Calculated properties

Q: What does HSE06 ΔSCF on r2SCAN+rVV10 geometries give for a surface N atom (bonded to 2 Si, and to Al of the adsorbate; 1.4 Å below the adsorbate-free surface's top heavy atom) beside the adsorbed product of the step N-H* + AlEt3 → N-AlEt2* + C2H6 on Si<sub>3</sub>N<sub>4</sub>(0001) (β phase, NH<sub>2</sub>: 6.0 nm⁻², NH: 6.0 nm⁻²) (adsorbed at an areal density of 0.67/nm²) (remark: its lab check passed, but had no case like this; the product may have lower forms)?
A: The N 1s XPS binding energy referred to the vacuum level of the surface before adsorption and calibrated to a single measured peak is 399.85 eV and the ΔE<sub>B</sub>(N 1s) relative to the substrate line is -0.59 eV.

Task: estimate the PBEsol ΔSCF on r2SCAN+rVV10 geometries result for a surface N atom (bonded to 4 Ga; 2.7 Å below the surface's top heavy atom; one of 6 alike) of GaN(10-10), with one NH2 on each top Ga and one H on each top N (remark: its lab check passed, but had no case like this).
Answer: N 1s CEBE (vs. vacuum, calibrated to one measured line) 401.30 eV and ΔE<sub>B</sub>(N 1s) relative to the substrate line 0.06 eV

Task: estimate the r2SCAN ΔSCF on r2SCAN+rVV10 geometries result for an N atom (bonded to 2 H and C, and to Al of the surface) of intact adsorbed aniline on clean α-Al<sub>2</sub>O<sub>3</sub>(0001) (adsorbed at an areal density of 0.73/nm²).
Answer: N 1s XPS binding energy referred to the vacuum level of the surface before adsorption and calibrated to a single measured peak 406.99 eV

Q: What does HSE06 ΔSCF on r2SCAN+rVV10 geometries give for an N atom (bonded to 2 C and Ta; one of 3 alike) of gaseous (tert-butylimido)tris(dimethylamido)tantalum (Ta(NtBu)(NMe2)3) (free molecule) (remark: its lab check passed, but lacked some of these elements)?
A: The N 1s CEBE (vs. vacuum, calibrated to one measured line) is 403.22 eV and the N 1s BE shift from N with 3 bonded H neighbors in NH<sub>3</sub> vapor is -2.30 eV.